Formula; Space group; Case; Theory; Lattice strain perpendicular to the (112̄0) planes [%]
PbSb2O6; P-31m; +1.5% biaxial strain in the (11-20) plane; DFT-PBE; -1.096
TaP; P6̄m2, no. 187; (112̄0) in-plane biaxial strain of -1.5%; DFT-r2SCAN; 1.391
Cu₅Zn; P3̄m1, no. 164; (112̄0) in-plane biaxial strain of -2.4%; DFT-PBEsol; 2.697
hexagonal close-packed Mg; -; (112̄0) in-plane biaxial strain of -1.6%; DFT-PBEsol; 0.915
Sr₃ZrTi₂O₉; P3̄m1, no. 164; (112̄0) in-plane biaxial strain of +1.5%; DFT-PBEsol; -1.029
GaB₅N₆; P6̄2m, no. 189; (112̄0) in-plane biaxial strain of -1.6%; r2SCAN+D3(BJ); 0.509
4H-SiC; -; (112̄0) in-plane biaxial strain of -0.8%; DFT-PBEsol; 0.301
Pt₂Si₃C₃Sn₂; P3m1, no. 156; (112̄0) in-plane biaxial strain of -1.2%; rVV10; 1.089